Computed values

According to r2SCAN, Hf3NiPt2Zn3 in P-62m has an unscreened plasma energy of the conduction electrons of 3.82 eV, a lowest of the three principal unscreened plasma energies of 2.99 eV, a lowest plasmon energy ħω_pl of 14.56 eV, a solar absorptance of an opaque sample of 41 %, a visible transmittance T$_{vis}$ at a film thickness of 10 nm of 19 % and a hyperbolic window width of 0.00 eV.
According to r2SCAN, CaAg4Au8 in I4/mmm has an unscreened plasma energy of the conduction electrons of 5.51 eV, a lowest of the three principal unscreened plasma energies of 5.46 eV, a localized surface plasmon resonance quality factor −ε$_1$/ε$_2$ at 633 nm of 1.8, a solar absorptance of an opaque sample of 25 %, a visible transmittance T$_{vis}$ at a film thickness of 10 nm of 45 % and a hyperbolic window width of 0.00 eV.
At the r2SCAN level, RbAcPd$_2$H$_6$ in C2/c shows a minimum palladium–hydrogen bond distance d$_{min}$ of 1.71 Å, a minimum actinium–hydrogen bond distance d$_{min}$ of 2.56 Å and a minimum rubidium–hydrogen bond distance d$_{min}$ of 2.85 Å.
According to r2SCAN, Hf6ZrTi2 in P6/mmm has a density of states at the Fermi energy of 0.72 per eV per atom.
At the r2SCAN level, Pd$_5$Au$_7$ in C2/m shows an ε$_1$ at 633 nm of -7.8 and an imaginary part of the relative permittivity at 633 nm of 17.
According to r²SCAN+rVV10, CsRbAgBi in P21/m has a minimum silver–bismuth bond distance d$_{min}$ of 2.77 Å, a minimum rubidium–bismuth bond distance d$_{min}$ of 3.76 Å and a minimum cesium–rubidium bond distance d$_{min}$ of 3.87 Å.
According to r²SCAN+rVV10, CaLa5Se8 in I-4 has a minimum calcium–selenium bond distance d$_{min}$ of 2.99 Å and a minimum lanthanum–selenium bond distance d$_{min}$ of 3.03 Å.
According to r²SCAN shifted to the HSE06 gap with spin–orbit coupling, CdIBr in P3m1 has a refractive index at 589 nm (E ⊥ c) of 2.25 and a RI at 589 nm (along c) of 2.19.